Mo3ReS6Se2 (P3m1); DFT-r2SCAN (remark: doubtful); density of electronic states g(E) within roughly 0.4 eV on either side of the Fermi level: 0.217 states/eV per atom; spin polarization ratio near the Fermi energy: 43.59 %
KBiHf₂Se₆ (P4/mmm); MACE-MPA-0 (machine-learned potential); lowest zone-centre optic mode frequency (negative when imaginary): -74.38 cm-1
24R-SiC (R3m); SCAN; electron band mass: 0.46 m0; vs experiment: SiC (α, P63mc): electron mass 0.6 m_e (averaged effective mass)
SnGeTe₄ (Cmmm); MACE-MPA-0 (machine-learned potential) (remark: doubtful: it relaxed to a cell whose proportions differ from the given one's by over 8%); formation energy: 0.11 eV per atom